Simulation summary

SrMgAu₂Al (I4̄m2, no. 119) by r2SCAN -> field gradient Vzz (Au) 18.4 ×10²¹ V/m², field gradient's asymmetry (Au) 0.27, quadrupole coupling size (Au) 243 MHz, highest NQR line (Au) 123 MHz
Y₂PtAu₃ (Pmm2, no. 25) by r2SCAN -> field gradient Vzz (Pt) 25.4 ×10²¹ V/m², field gradient's asymmetry (Pt) 0.71
La₃Ir₂Ge₇ (Cmmm, no. 65) by r2SCAN -> field gradient Vzz (Ir) -5.89 ×10²¹ V/m², field gradient's asymmetry (Ir) 0.15, quadrupole coupling size (Ir) 116 MHz, highest NQR line (Ir) 58.4 MHz
Ti₂CoAl (I4/mmm, no. 139) by r2SCAN -> field gradient Vzz (Co) 0.87 ×10²¹ V/m², quadrupole coupling size (Co) 8.88 MHz, highest NQR line (Co) 1.90 MHz, field gradient Vzz (Al) -0.04 ×10²¹ V/m², field gradient's asymmetry (Al) 0.19
Sr4PdAu (C2/c) by r2SCAN+rVV10 -> field gradient Vzz (Au) 6.01 ×10²¹ V/m², field gradient's asymmetry (Au) 0.05
LaY3Mg2 (P4/mmm) by r2SCAN -> field gradient Vzz (Mg) 0.05 ×10²¹ V/m²
Sr6RhPt (P-31c) by r2SCAN -> field gradient Vzz (Pt) 0.94 ×10²¹ V/m², field gradient's asymmetry (Pt) 0.00
Sr₃IrZn₃ (C2/m, no. 12) by r2SCAN -> field gradient Vzz (Ir) -8.65 ×10²¹ V/m², field gradient's asymmetry (Ir) 0.53, quadrupole coupling size (Ir) 171 MHz, highest NQR line (Ir) 89.2 MHz